At the LAK level, K<sub>4</sub>BeP<sub>2</sub> (R-3m) shows a ρ<sub>calc</sub> of 1.70 g/cc and an E<sub>hull</sub> (compound itself excluded from the hull) of -76 meV per atom.
At the r2SCAN+U level, orthorhombic perovskite CaCoO<sub>3</sub> (Pnma) shows a ρ<sub>calc</sub> of 4.55 g/cc, an E<sub>hull</sub> (compound itself excluded from the hull) of 104 meV per atom and a DOS at the Fermi level of 0.08 per eV per atom.